Calculations on ZnGa2Po4 in Fmm2 with DFT (r2SCAN) (remark: doubtful: so small a gap may close between the k-points) yield a computed band gap of 0.0 eV.